Calculated properties

Crystal	Symmetry	Theory	Result	measured
Gd2ReMnB4	P21/m	r²SCAN	incompressibility 149 GPa	-
YB2C2	Pbam	PBEsol	heat of formation -0.47 eV per atom	-
γ-Be₂(BO₃)F	-	GW (G0W0@r2SCAN)	theoretical bandgap energy 10.10 eV	-
alpha-lead(II) oxide	-	HSE06	theoretical bandgap energy 1.89 eV	band gap = 1.9 eV (litharge (α, tetragonal))